Calculations on the reaction H* → H(g) (desorption of a radical) at a surface Si atom at a step's edge on H-saturated 4H-SiC(000-1) with single-bilayer steps (2.62 nm² cell) with r2SCAN+rVV10 yield a length of the Si-H bond before it breaks of 1.50 Å.